DFT results

Within r²SCAN+U, NiCr3O6 (P-1) is found to have a density of 5.33 g/cc and an energy relative to competing phases of 29 meV atom⁻¹.
Cu2AgP2 (R-3m) was studied in r²SCAN+rVV10, where its V/N equals 16 Å³/atom.
Within r2SCAN meta-GGA, Sc10Mg2Co7B16 (P6/mmm) is found to have a V/N of 11 Å³/atom.
Mg3BeFe8O16 (P63mc) was studied in r2SCAN meta-GGA, where its maximum atomic magnetic moment μ_max equals 3.88 μ_B, its magnetisation μ_0M equals 0.81 T and its E(lowest non-FM order) − E(FM) equals -206 meV per magnetic atom.
Within r2SCAN meta-GGA, FeCoAs (P-62m) is found to have a V/N of 12 Å³/atom.
NiW2O7 (P-1) was studied in r²SCAN+U+rVV10, where its E(lowest non-FM order) − E(FM) equals -4 meV per magnetic atom.
Fe2VS4 (C2) was studied in r²SCAN+rVV10, where its density equals 4.29 g/cc, its energy relative to competing phases equals 74 meV atom⁻¹ and its crystal binding energy relative to isolated atoms equals 4.61 eV per atom.
Within r²SCAN+U, CsTlFeCrVO5(PO4) (C2/m) is found to have a V/N of 15 Å³/atom.